Calculated properties

SevenNet-l3i5+D3(BJ) (machine-learned potential) gives Cd3Hg3SSe5 (#156) a ΔH_f of -0.37 eV atom⁻¹. PBEsol gives ordered Zr0.5Ti0.5V2Si6 (#3) a ΔH_f of -0.58 eV atom⁻¹. r2SCAN predicts that AgCu2 (#164) has a ΔH_f of 0.13 eV atom⁻¹. PBEsol predicts that Ca2SbTaO6 (#87) has a ΔH_f of -2.49 eV atom⁻¹. r²SCAN+D3(BJ)-ATM gives BaCdOS (#63) (remark: doubtful: it includes the strain energy of another functional's geometry) a ΔH_f of -1.89 eV atom⁻¹. PBEsol predicts that Fe2PtNi (#65) has a ΔH_f of -0.11 eV atom⁻¹. LDA predicts that PbSrNb2O6 (#123) (remark: doubtful: it includes the strain energy of another functional's geometry) has a ΔH_f of -2.73 eV atom⁻¹. PBEsol predicts that TiTaAl2 (P2/m) (remark: doubtful: it includes the strain energy of another functional's geometry) has a ΔH_f of -0.12 eV atom⁻¹.